| Formula | Symmetry | Case | Method | Remark | Result |
|---|---|---|---|---|---|
| Mg2AlIn3Se8 | No. 166 | - | PET-OMAD-S (machine-learned potential) | - | incompressibility 57 GPa |
| GaSF | R3m | at 8 GPa | HSE06+D3 | - | cell parameter a 3.543 Å; lattice constant c 13.73 Å; calculated density 4.031 g/cm³; nearest-neighbor distance averaged over all atoms 1.916 Å; volumetric strain -14.60 % |
| ScS | P63/mmc | - | LDA | without LO-TO splitting | highest optical phonon frequency at Γ 326 cm⁻¹ |
| NbZrTa2Si2 | No. 107 | - | rVV10 | - | mean density of states in a window of roughly ±0.2 eV centred on EF 0.394 states/eV per atom |